| Formula | Space group | Method | Shear modulus [GPa] | Young's modulus [GPa] | measured |
|---|---|---|---|---|---|
| Co4Mn2TiSb3 | No. 119 | r2SCAN | 80 | 204 | - |
| BaCsSiTe3 | No. 12 | r2SCAN | 8 | 20 | - |
| AuPd2As6 | No. 29 | r2SCAN | 54 | 141 | - |
| B2TeO6 | No. 2 | r2SCAN+D4 | 40 | 95 | - |
| orpiment (arsenic trisulfide) | - | r2SCAN+rVV10 | 14 | 34 | As2S3 (amorphous): shear modulus = 6.24 GPa (glass, listed for glass transition range), Young's modulus = 15.9 GPa (298 K) |
| CuBO2 | No. 122 | r2SCAN+U | 92 | 242 | - |
| Sc2SeS2 | No. 71 | r2SCAN | 38 | 94 | - |
| NiBi (nickel bismuthide) | No. 63 | r2SCAN | 32 | 86 | - |